First-principles data

At the DD-RSH-CAM level, a substitutional fluorine impurity at the arsenic site (F$_{\mathrm{As}}$) in zincblende AlAs [F$\bar{4}$3m] shows a shortest F–Al bond length, q = +2 of 1.91 angstrom, a Δr(F) from the lattice site, q = +2 of 0.92 angstrom, a shortest F–Al bond length, q = 0 of 1.86 angstrom, a Δr(F) from the lattice site, q = 0 of 1.27 angstrom, a shortest F–Al bond length, q = -1 of 1.78 angstrom and a Δr(F) from the lattice site, q = -1 of 1.39 angstrom.